{"formula": "MgZnO2", "sg": "Pmc21", "case": "Er on Zn's site, an ordered alloy", "xc": "DD-RSH-CAM", "remark": "a further charge may be stable; this method missed its lab check", "highest stable charge [e]": 1, "lowest stable charge [e]": 0.00}
{"formula": "rhombohedral (R3m) InGaZnO4 in which 4% of the In is replaced by Ti ([Ti] = 4.9×10²⁰ cm⁻³)", "case": "host crystal with unmixed Ga and Zn layers at its undoped r2SCAN lattice constants, regularly spaced neutral dopants, without spin-orbit effects", "xc": "LAK on r2SCAN geometries", "remark": "not checked against measurements", "spectral weight kept by the unfolded band (at the Fermi surface) [%]": 64, "share of the band on Ti (at the Fermi surface) [%]": 26, "share of the band on the replaced atom before doping (at the Fermi surface) [%]": 1.1}
{"formula": "gas-phase oxygen transfer Pt(acac)2 + N2O → PtO(acac)2 + N2", "case": "acac: acetylacetonate", "xc": "PW6B95-D3(BJ)//ωB97X-D3(BJ)", "remark": "the same calculation in ωB97M-V missed its lab check on transition metals' reaction enthalpies", "reaction enthalpy at 298 K [kJ/mol]": 91.3}
{"formula": "amorphous In-Ga-Zn oxide (In:Ga:Zn = 1:1:2)", "case": "Zn atom (bonded to 4 O; 2.41 Å from the defect) at interstitial H (charge -1; as a hydroxyl; nearest metals Zn at 2.4 Å, Zn at 2.5 Å, Zn at 2.6 Å, Zn at 2.7 Å and In at 2.8 Å)", "xc": "HSE06 on r2SCAN geometries", "remark": "such values missed their lab check; a learned potential made the glass; it may ionize in a larger cell; metals trap two of the electrons, and in HSE06 such forms are almost never as stable as charge +1", "quadrupole coupling C_Q of ⁶⁷Zn [MHz]": -32.3}
{"formula": "fluorine loss from adsorbed SiF2N(CH3)2 (SiF2N(CH3)2* → SiFN(CH3)2* + F*) on the Si/Ti-terminated C54-TiSi2(131) slab with bulk axes a < b < c", "xc": "r2SCAN+rVV10//rev-vdW-DF2", "remark": "not checked against measurements", "reaction energy (each species adsorbed separately) [eV]": -0.37}
{"formula": "AlN", "case": "iridium at the aluminum position, charge -1, spin 3/2, about C3v symmetry, nucleus: N with 4 Al at 1.89 to 1.90 Å, 3.23 Å from the atom with the most spin", "xc": "HSE06 hybrid DFT", "principal ¹⁴N hyperfine value (smallest in size) [MHz]": 1.75, "principal ¹⁴N hyperfine value (middle in size) [MHz]": 1.75, "principal ¹⁴N hyperfine value (largest in size) [MHz]": 2.90, "core-polarization part of the isotropic ¹⁴N hyperfine coupling [MHz]": -0.26}
{"formula": "fluorinated anatase TiO2(001), with 4.7 terminal F per nm²", "case": "recoil ejection of O from the surface, O knocked outward at 0° to the surface normal, starting 1.90 Å below the highest atom, 3 O-Ti bonds to the substrate, 1.28 nm² supercell at 0 K", "xc": "r2SCAN molecular dynamics", "remark": "not checked against measurements", "threshold recoil energy [eV]": 13.2, "ratio of the threshold recoil energy to the frozen-atom removal energy": 1.54}
{"formula": "decomposition of adsorbed SiBr3Cl to adsorbed SiBr3 and adsorbed Cl on silicon-terminated HfSi(210) (indexed with b < c < a)", "xc": "RPBE//rev-vdW-DF2", "remark": "the path may rise further; only an estimate, as no saddle converged; further bonds break past the saddle; the reactant is unbound in this method, so this means little", "activation barrier from the adsorbed reactant [eV]": 0.02}
{"formula": "subsurface boron occupying an interstitial position in Sc-terminated ScSi(010)", "case": "a, b, c with c < a < b, 1.7 atoms of B per nm², most favourable site 2.15–4.3 Å beneath the surface", "xc": "rev-vdW-DF2", "remark": "this method missed its lab check on pure metals", "absorption energy (B taken from gaseous BH3 minus 3/2 H2, negative if exothermic) [eV]": 0.26, "energy relative to B on the surface [eV]": -0.36}
{"formula": "the first transition state in the aqueous oxidation of the Si-Ge bond of Si(OH)2-Ge on an edge of a ten-atom cage cut from silicon and capped with H, as on a (100) face, with Si elsewhere (a cluster model of SiGe) by peracetic acid", "case": "3 further explicit waters, etchant at 1 mol/L, multistep oxidation; at this point: Si-O forms and H transfer", "xc": "B3LYP-D4/C-PCM", "Si-Ge distance (bond to the leaving group) [Å]": 2.455, "magnitude of the imaginary frequency [cm-1]": 166, "Si-O distance (forming bond) [Å]": 2.245, "angle between the forming bond and the bond to the leaving group [degrees]": 179}
{"formula": "C-type Y2O3", "case": "copper at the yttrium position, charge 0, spin 1, on the Y site with 6 O at a mean 2.28 Å, about S6 symmetry, nucleus: Cu with 6 O at 2.13 Å, part of the defect and with the most spin", "xc": "HSE06 hybrid DFT", "remark": "not checked against measurements", "quadrupole coupling eQVzz/h of ⁶³Cu [MHz]": 7.69, "field-gradient asymmetry η": 0.00}
{"formula": "dissociation of adsorbed Al(N(CH3)2)2(EtCp) into Al(N(CH3)2)(EtCp) and N(CH3)2, both adsorbed, on Al/Co-terminated CoAl(110)", "xc": "rev-vdW-DF2", "remark": "this method missed its lab check; an adsorbate's ring lies on the surface, and has nearly left its metal", "activation barrier from the adsorbed reactant [eV]": 0.94}
{"formula": "single Sc atom inserted into an organosilicate glass network (SiCOH) with a 2:3 ratio of methyl groups to Si atoms", "case": "charge +2, Fermi level at the gap centre, ⟨lowest-energy site⟩ averaged over the simulation cells", "xc": "PBEsol on r2SCAN geometries", "remark": "not checked against measurements; the glass is a bond-switching model", "solution energy (against bulk Sc) [eV]": 1.13, "solution energy (against a free Sc atom) [eV]": -3.41}
{"formula": "alpha-Al2O3", "sg": "R-3c", "case": "Ta migration by the interstitial mechanism, path: the lowest for long-range travel along one line, charge +2", "xc": "DFT (PBEsol)", "remark": "not checked against measurements", "migration barrier [eV]": 2.82}
{"formula": "H-terminated Ge(110) (one H per top Ge atom) with 0.7 H per nm² replaced by Cl", "case": "reaction H(surface) + 1/2 Cl2(g) → Cl(surface) + 1/2 H2(g), 1.36 nm² surface cell", "xc": "RPBE//r2SCAN+rVV10", "remark": "r2SCAN+rVV10 missed its lab check on metals", "mean reaction energy (from zero up to this coverage) [eV]": -1.42}
{"formula": "reaction of Ta(CH3)3Cl2 with N2H4 to form Ta(NH2NH)(CH3)3Cl and HCl in the gas phase", "xc": "transition-state theory with Eckart tunneling on r2SCAN-D4//ωB97X-D3(BJ)", "remark": "the same calculation in ωB97M-V missed its lab check on rates; one step's saddle wasn't found in DFT", "log10 of the rate constant in cm³ molecule⁻¹ s⁻¹ (100 °C, high-pressure limit)": -13.4, "log10 of the rate constant in cm³ molecule⁻¹ s⁻¹ (200 °C, high-pressure limit)": -13.4, "log10 of the rate constant in cm³ molecule⁻¹ s⁻¹ (300 °C, high-pressure limit)": -13.5, "log10 of the rate constant in cm³ molecule⁻¹ s⁻¹ (400 °C, high-pressure limit)": -13.6}
{"formula": "dissociation of adsorbed AlH(CH3)2 into adsorbed AlH(CH3) and CH3 on the Al/Ni-terminated NiAl(110) surface already bearing 5.3 CH3 per nm²", "case": "surface cell area 0.94 nm²", "xc": "optB88-vdW//rev-vdW-DF2", "remark": "the same calculation in rev-vdW-DF2 missed its lab check on clean surfaces' barriers", "activation barrier from the adsorbed reactant [eV]": 0.55, "reverse activation barrier from the separately adsorbed products [eV]": 0.13, "energy of the transition state relative to the gas-phase reactant [eV]": -1.39, "energy of the transition state less that on the clean surface, both relative to the gas [eV]": -0.10}
{"formula": "CdTe", "case": "sodium at the cadmium position adjacent to hydrogen in an interstitial position, charge 0, C3v symmetry, local vibrational mode: the highest of 4, mainly a stretch of Te-H", "xc": "r2SCAN meta-GGA", "share of the mode's kinetic energy (on the defect's H)": 0.99, "angle of the motion from a ⟨111⟩ direction (for the defect's H) [degrees]": 0}
{"formula": "the reaction Ru(C6H6)(chd)* → Ru(cyclo[CH2CHCHCHCHCH])(C6H6)* + H* on Ru(10-15) precovered with 5.9 NH per nm²", "case": "1.69 nm² cell, chd: 1,3-cyclohexadiene", "xc": "rev-vdW-DF2", "remark": "this method missed its lab check on clean surfaces' barriers; the barrier may be far too high, as the path may not begin at the reactant's lowest pose; the layer rearranges into a higher form than its reference, and a lower one may exist; the search may have missed a lower arrangement of the layer; DFT didn't follow the whole path", "energy of the transition state relative to the gas-phase reactant [eV]": -1.15}
{"formula": "an interstitial N2 molecule in amorphous In-Ga-Zn oxide (In:Ga:Zn = 1:2:1)", "case": "mean over sites beside voids", "xc": "DD-PBE0 + transition-state theory with r2SCAN prefactors", "remark": "a learned potential made the glass; not checked against measurements; a lower hop is often missed; one hop doesn't show how mobile it is", "log10 of the lowest-barrier hop's rate per second (charge 0, N2 moves to another place, at 100 °C)": -16.5, "log10 of the lowest-barrier hop's rate per second (charge 0, N2 moves to another place, at 250 °C)": -8.2, "log10 of the lowest-barrier hop's rate per second (charge 0, N2 moves to another place, at 400 °C)": -3.6}
{"formula": "orthorhombic Hf0.5Zr0.5O2 between W(001) electrodes with 6.0 more O per nm²", "case": "Hf atom (bonded to 6 O at 2.01 to 2.23 Å; 2.1 Å from the defect's centre; 3.1 Å into the orthorhombic Hf0.5Zr0.5O2 from the electrode's outer plane that the polarization points away from) at an O vacancy (1.4 Å outside the electrode's outer plane that the polarization points away from) in a stack", "xc": "r2SCAN ΔSCF", "remark": "atoms' shifts narrowly missed their lab check; one small model of the interface; the stack has a lower, rebuilt form; atoms move off their sites; the defect has rebonded away from its first site; the shift's zero is unsure by a few tenths of an eV; the frozen core made Hf's shifts 21% too large in test molecules", "core-level Hf 4f binding-energy shift (relative to the mean line 3 to 5.5 Å from the metal in the orthorhombic Hf0.5Zr0.5O2 without the defect) [eV]": -0.32}
{"formula": "gas-phase addition WOF4 + SiCl(CH3)3 → W(Si(CH3)3(O))ClF4", "xc": "transition-state theory with Eckart tunneling on PBE0-D3(BJ)//ωB97X-D3(BJ)", "remark": "not checked against measurements; may be far slower at low pressure", "log10 of the rate constant in cm³ molecule⁻¹ s⁻¹ (100 °C, high-pressure limit)": -26.9, "log10 of the rate constant in cm³ molecule⁻¹ s⁻¹ (200 °C, high-pressure limit)": -24.5, "log10 of the rate constant in cm³ molecule⁻¹ s⁻¹ (300 °C, high-pressure limit)": -22.9, "log10 of the rate constant in cm³ molecule⁻¹ s⁻¹ (400 °C, high-pressure limit)": -21.7}
{"formula": "Si–N bond cleavage in the silicon nitride cluster model Si(OH)F2-NHSiH3 by F⁻ with NH4⁺ in aqueous solution", "case": "with 3 extra water molecules treated explicitly, 1 mol L⁻¹ preassembled etchant, via an associative pathway", "xc": "ωB97M-V/SMD//B3LYP-D4", "remark": "this method missed its lab check; ωB97M-V's Si-N barriers are far below those from measured etch rates", "Gibbs energy barrier at 25 °C (largest rise from the reactants or any minimum reached first) [kJ/mol]": 48.6, "log10 of the Eyring rate per bond in s⁻¹ (25 °C, 1 mol/L of preassociated etchant)": 4.3}
{"formula": "ZnSe", "case": "indium at the zinc position, net charge +1 e", "xc": "DFT (PBEsol)", "on-site force constant of In (in any direction) [eV/Å²]": 9.0}